Computed values

HfGa3 contact to In2AsP(001) / r2SCAN with HSE06 band edges (remark: this method failed its lab check) / electron Schottky barrier: -0.14 eV / hole Schottky barrier: 0.89 eV